DFT results

| formula | space group | system | method | remark | result |
|---|---|---|---|---|---|
| CsRbHOCl | Cm | (010) surface, 8.6 Å film | r²SCAN | - | IP 3.98 eV |
| Ti12InSn3 | Pmmm | neutral Sn vacancy (site 1 of 2), 32-atom cell, from the pure elements | HSE | doubtful: it includes the strain energy of another functional's geometry | defect formation energy 4.63 eV |
| monoclinic TiBr2 | C2/m | nanosheet, 1 monolayer | r2SCAN+rVV10+SOC | - | IP 4.60 eV |
| trigonal ordered Sr0.75Ca0.25Al2 | P3m1 | Sn on the Al site (site 1 of 4), 1 in every 24 substituted | HSE | - | density of states within about 0.4 eV of the Fermi energy 0.413 states/eV per atom |
| orthorhombic ordered In0.875Al0.125Sb | Amm2 | neutral Al-on-Sb antisite defect (site 4 of 4), pure-element reservoirs, 32-atom supercell | HSE | doubtful: it includes the strain energy of another functional's geometry | defect formation energy 2.34 eV |
| Mg14InSn | P4/mmm | neutral Mg interstitial, 32-atom cell | r²SCAN | - | density of states within about 0.4 eV of the Fermi energy 0.377 states/eV per atom |
| V5Mo4Rh | P4/mmm | (101) surface, 11.9 Å film | PET-OMat-S (machine-learned potential) | - | surface energy σ 2.82 J/m2 |
| hexagonal SrPtZn(11-20) slab | P6_3/mmc | thickness t = 4.3 Å | r²SCAN | - | mean nearest-neighbour (NN) spacing 2.652 Å; film thickness (nucleus to nucleus) 3.155 Å; shortest interatomic distance d_min 2.457 Å |
| trigonal ScAl5N6(10-10) slab | P31m | thickness t = 14.3 Å | r2SCAN+D3(BJ) | - | surface energy σ 2.66 J/m2 |
| tetragonal AgGa2AsTe2 | I-4m2 | - | vdW-DF2 | - | mean atomic volume 32.4 Å³/atom |
| Ta2VO6 | P42/mnm | Ru substituting for V, 1 in 4 | r2SCAN+rVV10 | not the ground state | net magnetic moment of the simulation cell (spin only) 9 μ_B; maximum local spin moment 2.193 μ_B |
| tetragonal CaRh2Ge2 | P4/nmm | - | HSE | - | density of states within about 0.4 eV of the Fermi energy 0.367 states/eV per atom |
| hexagonal BaY3Ru | P6_3/mmc | neutral Ru monovacancy, pure-element reservoirs, 30-atom supercell | r2SCAN+D3(BJ) | doubtful: it includes the strain energy of another functional's geometry | defect formation energy 1.78 eV |
| hexagonal WSSe | P-6m2 | Bi on the Se site, 25% Bi doping | LDA | - | calculated ε(lowest unoccupied) − ε(highest occupied) 0.000 eV |
| Zr4CuSe4S4 | F-43m | (001) surface, 10.4 Å film | r²SCAN | - | density of states within about 0.2 eV of the Fermi energy 0.303 states/eV per atom |
| cubic MgYScAl | F-43m | - | PET-OMAD-S (machine-learned potential) | - | mean atomic volume 22.2 Å³/atom |
| monoclinic Y6As5Bi | C2/m | - | r²SCAN | - | density of states within about 0.4 eV of the Fermi energy 0.101 states/eV per atom |
| Pt2CuAl | P4/mmm | In substituting for Cu, 25% In | SCAN | - | density of states within about 0.4 eV of the Fermi energy 0.225 states/eV per atom |
| orthorhombic Rb2NiAs2(100) slab | Cmcm | thickness t = 10.2 Å | PET-MAD-S 1.6 (machine-learned potential) | - | surface energy σ 0.36 J/m2 |
| monoclinic ordered CdS0.25Se0.75(010) slab | C2/m | thickness t = 5.9 Å | GGA-PBEsol | - | density of states within about 0.2 eV of the Fermi energy 0.374 states/eV per atom |
| orthorhombic WCrB | Pnma | - | rMGGAC | - | density of states within about 0.4 eV of the Fermi energy 0.608 states/eV per atom |
| cubic MoO2(110) slab | Fm-3m | thickness t = 8.7 Å | HISS | - | conduction band minimum below the vacuum level 2.68 eV |
| VIr8 | I4/mmm | neutral Ir vacancy (next to 10 Ir and 2 V), 27-atom cell, V-rich | HSE | doubtful: it includes the strain energy of another functional's geometry | defect formation energy 2.64 eV |
| In3GaSeS3 | Pm | neutral In vacancy (next to 1 In, 2 S and 1 Se), 32-atom cell, from the pure elements | LDA | doubtful: it includes the strain energy of another functional's geometry | defect formation energy 3.55 eV |